Simulation summary

Experiment gives In(OH)3 (Im-3) a band gap of 5.15 eV. rhombohedral In(OH)3 (space group R-3, #148) (start: r²SCAN) was studied in GW (G0W0@r2SCAN), where its calculated band gap Eg equals 5.64 eV.
monoclinic PdIn31Sn16Se16 (space group P2, #3) was studied in r2SCAN+rVV10, where its formation energy equals -0.27 eV atom⁻¹.
Within r2SCAN, a hexagonal Cu3Ga(10-10) slab (space group P63/mmc, #194) is found to have a non-dissociative H2O adsorption energy with the r2SCAN functional of -0.35 eV.
Within r2SCAN, tetragonal Li2MgAl5 (space group I4/mmm, #139) is found to have a vF (rms) of 10.86 10⁵ m/s, a plasma frequency ωp along a of 7.99 eV, a Drude plasma frequency for E ∥ b of 7.99 eV and an ωp,c of 7.36 eV.